DFT results

Calculations on Au3TaSe4 [P-43m, #215] with DFT (LDA) yield a lowest optical phonon at the zone centre (negative if imaginary) of 33.55 cm⁻¹.